β-Si3N4, iridium at the silicon position (Ir_Si), net spin 0 μB at charge +1 and 1 μB at charge 0 by HSE06 (remark: such values missed their lab check) -> ΔE_rel at q = +1, initial geometry q = 0 0.73 eV, Huang-Rhys parameter for charge state +1, from the relaxed geometry of charge state 0 16, ħΩ (charge +1, +1/0 configuration coordinate) 37 meV, ΔE_rel at q = 0, initial geometry q = +1 0.78 eV, Huang-Rhys parameter for charge state 0, from the relaxed geometry of charge state +1 16, ħΩ (charge 0, +1/0 configuration coordinate) 39 meV
α-quartz SiO2 (P3_221), zirconium at the silicon position (Zr_Si), net spin 0 μB at charge 0 and 1 μB at charge -1 by DD-r²SCAN (remark: the same atoms are lower as another defect; from an extrapolated curve; such values missed their lab check) -> ΔE_rel at q = -1, initial geometry q = 0 1.88 eV, Huang-Rhys parameter for charge state -1, from the relaxed geometry of charge state 0 60
baddeleyite-type HfO2, titanium interstitial (Ti_i), net spin 1 μB at charge -1 and 0 μB at charge -2 by HSE06 (remark: such values missed their lab check) -> ΔE_rel at q = -1, initial geometry q = -2 0.69 eV, Huang-Rhys parameter for charge state -1, from the relaxed geometry of charge state -2 21, ħΩ (charge -1, -1/-2 configuration coordinate) 23 meV, ΔE_rel at q = -2, initial geometry q = -1 0.66 eV, Huang-Rhys parameter for charge state -2, from the relaxed geometry of charge state -1 20, ħΩ (charge -2, -1/-2 configuration coordinate) 23 meV
alpha-GaN, chromium at the gallium position (Cr_Ga), net spin 2 μB at charge +1 and 3 μB at charge 0 by DD-r²SCAN (remark: such values missed their lab check) -> ΔE_rel at q = +1, initial geometry q = 0 0.77 eV, Huang-Rhys parameter for charge state +1, from the relaxed geometry of charge state 0 12, ħΩ (charge +1, +1/0 configuration coordinate) 58 meV, ΔE_rel at q = 0, initial geometry q = +1 0.81 eV, Huang-Rhys parameter for charge state 0, from the relaxed geometry of charge state +1 14, ħΩ (charge 0, +1/0 configuration coordinate) 56 meV
Si-I, yttrium interstitial (Y_i), net spin 2 μB at charge +1 and 3 μB at charge 0 by DD-r²SCAN (remark: the spin is unsure; such values missed their lab check) -> ΔE_rel at q = +1, initial geometry q = 0 0.06 eV, Huang-Rhys parameter for charge state +1, from the relaxed geometry of charge state 0 2.2, ħΩ (charge +1, +1/0 configuration coordinate) 28 meV, ΔE_rel at q = 0, initial geometry q = +1 0.05 eV, Huang-Rhys parameter for charge state 0, from the relaxed geometry of charge state +1 2.0, ħΩ (charge 0, +1/0 configuration coordinate) 27 meV
4H-SiC, cobalt interstitial (Co_i), net spin 2 μB at charge +1 and 1 μB at charge 0, in a metastable form at charge +1 by r2SCAN (remark: one charge is never the lowest (negative U); such values missed their lab check) -> ΔE_rel at q = +1, initial geometry q = 0 0.41 eV, Huang-Rhys parameter for charge state +1, from the relaxed geometry of charge state 0 12, ħΩ (charge +1, +1/0 configuration coordinate) 30 meV, ΔE_rel at q = 0, initial geometry q = +1 0.43 eV, Huang-Rhys parameter for charge state 0, from the relaxed geometry of charge state +1 12, ħΩ (charge 0, +1/0 configuration coordinate) 31 meV